Simulation summary

Calculations on MoGaO4 (I41md) with HSE06 (remark: doubtful: it includes the strain energy of another functional's geometry) yield an enthalpy of formation of -1.86 eV atom⁻¹.
Calculations on In2Sb2S3Te3 (R3m) with LDA yield an enthalpy of formation of -0.35 eV atom⁻¹.
Calculations on YNbSn (P4/nmm) with r2SCAN yield an enthalpy of formation of -0.54 eV atom⁻¹.
With optB88-vdW, we obtain for MgCd3Ti4N8 (P1) (remark: doubtful: it includes the strain energy of another functional's geometry) an enthalpy of formation of -1.27 eV atom⁻¹.
Calculations on NbVNi12In2 (I4/mmm) with mBEEF (remark: doubtful: it includes the strain energy of another functional's geometry) yield an enthalpy of formation of -0.19 eV atom⁻¹.
Calculations on IrPTe (Pbca) with PBEsol yield an enthalpy of formation of -0.52 eV atom⁻¹.
With SevenNet-0 (machine-learned potential), we obtain for Ba2Sc2O2Te3 (C2/m) an enthalpy of formation of -2.18 eV atom⁻¹.
With LDA, we obtain for a 2D sheet of germanium selenide (R-3m) (1 layer thick) an enthalpy of formation of -0.04 eV atom⁻¹.
With r²SCAN+rVV10, we obtain for a 2D sheet of Pb2ZnO2Cl2 (C2/m) (1 layer thick) an enthalpy of formation of -1.43 eV atom⁻¹.
With BLYP, we obtain for BaLaAgS3 (P21/m) (remark: doubtful: it includes the strain energy of another functional's geometry) an enthalpy of formation of -1.75 eV atom⁻¹.
With TPSS, we obtain for Sb2STe2 (P2/m) (remark: doubtful: it includes the strain energy of another functional's geometry) an enthalpy of formation of -0.12 eV atom⁻¹.
Calculations on Y2CuSe (Cmcm) with r²SCAN+D3(BJ) yield an enthalpy of formation of -1.17 eV atom⁻¹.